Q: What does HSE06@PBE give for a 2D slab of rhombohedral CdCl₂ (No. 166) (3 layers)?
A: The ionization energy is 8.91 eV.

Task: estimate the DFT (PBEsol) result for an Au_Cd center in rhombohedral CdPtF₆ (No. 148) (1 in 4) (remark: doubtful).
Answer: mean distance from the doped site to its 6 nearest neighbours 2.271 Å

Task: estimate the DFT (PBEsol) result for triclinic Al₅InAs₂P₄ (No. 1).
Answer: volume 22.0 Å³/atom

Task: estimate the PBE+D3(BJ) result for the (11-20) surface of InGaNAs (R3m) (7.4 Å film).
Answer: electron affinity 4.37 eV

Q: What does DFT (r2SCAN) give for Hf substituting for Nb in TaNbC2 (P-6m2) (25% Hf)?
A: The density of states within about 0.4 eV of the Fermi level is 0.634 states/eV per atom.

Task: estimate the WC result for a neutral V_H center in inverse perovskite LiSrH₃ (No. 221) (40-atom cell).
Answer: net spin moment of the cell 0.999 μB and largest spin moment on one atom 0.040 μB

Q: What does PBE+D3(BJ) give for a 2D slab of orthorhombic GaTeCl (No. 58) (3 layers)?
A: The ionization energy is 6.45 eV.

Task: estimate the SevenNet-l3i5 (machine-learned potential) result for monoclinic AlGaO₃.
Answer: formation energy -2.44 eV/atom

Task: estimate the DFT (PBEsol) result for the (010) surface of PtAu3 (C2/m) (8.5 Å film).
Answer: density of states within about 0.2 eV of the Fermi level 0.479 states/eV per atom

Task: estimate the DFT (PBE) result for ScAl5N6 (R3).
Answer: lattice constant a 5.571 Å and lattice constant c 15.07 Å

Q: What does vdW-DF-cx give for monoclinic Pt₂Ni₃ (No. 12)?
A: The density of states within about 0.2 eV of the Fermi level is 1.533 states/eV per atom, the spin polarisation near the Fermi level is -65.03 % and the largest spin moment on one atom is 0.713 μB.

Task: estimate the DFT (PBE) result for an As_Si center (site 1 of 3) in orthorhombic ordered Sn₀.₅Ge₀.₁₂₅Si₀.₃₇₅ (No. 25) (16.7% As) (remark: doubtful).
Answer: net spin moment of the cell 0.154 μB and largest spin moment on one atom 0.016 μB

Task: estimate the DFT (PBEsol) result for monoclinic ZrTi₂GeO₈ (No. 6).
Answer: mean electron effective mass 1.65 m_e

Task: estimate the PET-OMat-S (machine-learned potential) result for a neutral C vacancy in Ti4Cr2CN (P-3m1) (32-atom cell, from the pure elements).
Answer: formation energy 1.78 eV

Q: What does DFT (PBEsol) give for a neutral V_C center in rhombohedral HfNbC₂ (No. 166) (28-atom cell, from the pure elements)?
A: The formation energy is 0.69 eV.

Task: estimate the DFT (PBEsol) result for Ni2Cu5 (C2/m).
Answer: formation energy 0.01 eV/atom

Task: estimate the DFT (PBEsol) result for a neutral V_Se center in monoclinic PdSeS (No. 14) (24-atom cell, from the pure elements).
Answer: formation energy 1.66 eV

Q: What does PBEsol+D3(BJ) give for Mg substituting for Ga (site 1 of 6) in Ga6N3P2As (P3m1) (5.56% Mg)?
A: The density of states within about 0.4 eV of the Fermi level is 0.101 states/eV per atom.

Task: estimate the DFT (PBE) result for a (001) thin film of LaSb (about 13 Å thick).
Answer: work function 3.77 eV

Task: estimate the DFT (PBEsol) result for the (100) surface of TaVP2 (Imm2) (6.4 Å film).
Answer: mean distance to the nearest neighbour 2.353 Å, distance between the film's outermost nuclei 5.205 Å and shortest distance between two atoms 2.249 Å

When GeO2 (phase not stated) is measured, the formation enthalpy is -535 kJ/mol, or -1.85 eV/atom.
Q: What does DFT (PBE) give for cristobalite-type GeO₂ (No. 92) (remark: doubtful: it includes the strain energy of another functional's geometry)?
A: The formation energy is -1.59 eV/atom.

Task: estimate the PBE+D3(BJ) result for monoclinic TiSn₂SSe₅ (No. 8).
Answer: formation energy -0.58 eV/atom

Task: estimate the DFT (r2SCAN) result for a Mn_Re center in orthorhombic ThReB₄ (No. 65) (1 in 4) (remark: doubtful: a missing or small moment may come from starting with too little spin, or none).
Answer: density of states within about 0.4 eV of the Fermi level 0.254 states/eV per atom

Q: What does RPBE give for cubic Ce₃ZrO₈ (No. 221) (remark: doubtful: it includes the strain energy of another functional's geometry)?
A: The energy of mixing from CeO2 and ZrO2 in the Fm-3m structure is 30.71 meV/atom.